Simulation summary

| Formula | System | Functional | Remark | Maximum attractive force on the departing Cl atom [eV/Å] | Outward z-displacement of Cl at max. force [Å] | Exit angle relative to the surface normal as the chlorine breaks free [degrees] | Surface-parallel component of the Cl kinetic energy at escape [eV] | Total kinetic energy of the slab atoms at the moment the Cl comes clear [eV] | Maximum substrate atom displacement at the moment of Cl escape [Å] |
|---|---|---|---|---|---|---|---|---|---|
| reconstructed clean monoclinic HfO₂(001) in which each replaced O then gave way to 2 Cl, at 0.9 per nm² | recoil ejection of Cl from the surface, T = 0 K, cell area A = 1.06 nm², E_recoil = 6.837 eV, outward and ⊥ surface, outermost Cl bound to 1 surface Hf, single trajectory | r²SCAN molecular dynamics | the fragment may still share charge with the slab where its flight was stopped | 2.41 | 0.79 | 17 | 0.16 | 0.18 | 0.49 |